DFT results

WPd₃ (space group I4/mmm)
functional: SCAN
density of states within about 0.2 eV of the Fermi energy: 0.587 states/eV per atom
⟨vF⟩: 4.357 10⁵ m/s